DFT results

Task: estimate the r2SCAN+rVV10 result for Br6 Cs2 Na1 Tl1 (space group Fm-3m).
Answer: formation energy from the elements -1.46 eV/atom

Task: estimate the r2SCAN+rVV10 result for K3 La2 Pm1 Te6 (space group C2/m).
Answer: formation energy from the elements -1.72 eV/atom

Q: What does r2SCAN+U give for F10 Mn3 (space group P-1)?
A: The formation energy from the elements is -2.56 eV/atom.

Task: estimate the DFT-r2SCAN result for Ca1 Pt2 Sr1 Zn2 (space group P-3m1).
Answer: formation energy from the elements -0.79 eV/atom